First-principles data

orthorhombic ZrNb6Au (Amm2); DFT (PBEsol); electronic density of states near the Fermi level (within about 0.2 eV) 0.883 states/eV per atom
cubic Mg2Sc6O (Fm-3m), under biaxial strain of -3.6% in the (001) plane, other dimensions fixed; r2SCAN meta-GGA; electronic density of states near the Fermi level (within about 0.2 eV) 0.920 states/eV per atom; energy relative to the unstrained structure 27.25 meV atom⁻¹; mean in-plane stress (negative in compression) -6.337 GPa
tetragonal Nb5Ru (P4/mmm), biaxially strained by +1% in the (001) plane; r2SCAN meta-GGA; lattice parameter a 3.271 Å; c-axis lattice parameter 9.729 Å; theoretical density 9.020 g/cm³; mean NN distance 2.814 Å; min. Ru–1NN distance 2.789 Å; largest Ru–ligand distance in the first coordination shell 2.789 Å
tetragonal Hf5Se4 (I4/m); TM; calculated energy band gap 0.00 eV